Crystal	Symmetry	System	Theory	Remark	Surface energy γ [J m⁻²]
CuPd₆As	No. 139	(100) facet, 10.1 Å film	PET-MAD-S 1.6 (machine-learned potential)	-	1.38
Cu₂CaS₂	No. 164	(11-20) facet, 3.8 Å film	r2SCAN	-	0.61
La3In2Ga	P-3m1	(10-10) surface, 4.7 Å film	HSE06	doubtful: it includes the strain energy of another functional's geometry	0.90
GaY₃Se₂	No. 71	(010) facet, 14.4 Å film	r2SCAN	-	0.72
MnFe7	Cmmm	(010) surface, 3.9 Å film	MEAM (force field)	-	2.24
Al₂InP₃	No. 9	(010) facet, 5.9 Å film	WC	doubtful: it includes the strain energy of another functional's geometry	0.93
In₂ScYN₄	No. 99	(110) facet, 11.7 Å film	PET-MAD-S 1.6+D3(BJ) (machine-learned potential)	-	1.25
Ta12Cr	R-3m	(10-11) surface, 13.8 Å film	HSE12	doubtful: it includes the strain energy of another functional's geometry	2.69